Computed values

r2SCAN+rVV10 predicts that CO2/GaN(0001) with OH and H2O on the top-layer Ga atoms in a 3:1 ratio (molecular adsorption, coverage 0.95 nm⁻²) (remark: the slab has an unscreened polarization field; the surface is metastable, as it has a lower form; at best metastable, as a reacted form is lower in r2SCAN+rVV10) has a surface distortion energy of 0.02 eV, an adsorbate distortion energy of 0.01 eV, an interaction energy between the distorted adsorbate and distorted surface of -0.34 eV, a nonlocal dispersion contribution to the adsorption energy of -0.13 eV, a ΔZPE of adsorption of 0.02 eV and a maximum harmonic frequency of the adsorbate of 2411 cm⁻¹.